Simulation summary

We ran r2SCAN on Ba₂Pt₂H (Immm) and found that its atomic volume is 28 Å³/atom. We ran r2SCAN on delta-LiAlO₂ and found that its magnetic moment per atom is 0.0 μB per atom. When YCo₂Al₂C (P4/mmm) is calculated with r2SCAN, the heat of formation is -0.3 eV atom⁻¹. When NaLa16Cu15O16S16 (I-42m) is calculated with HSE06, the magnetic moment per atom is 0.0 μB per atom. When BiSCl (R3̄m) is calculated with r2SCAN, the ion-clamped dielectric constant (r²SCAN) is 7.20. We ran r2SCAN on CsLiY₂O₄ (P6₃/mmc) and found that its heat of formation is -3.0 eV atom⁻¹. When BaIr₂Ga₂ (P4/nmm) is calculated with PBE, the magnetic moment per atom is 0.0 μB per atom. When TiN: the TiN(001) surface with 1 N, 1 Si and 1 Ti added, structure 87b482 is calculated with PBEsol, the energy referenced to the starting point is 0.70 eV.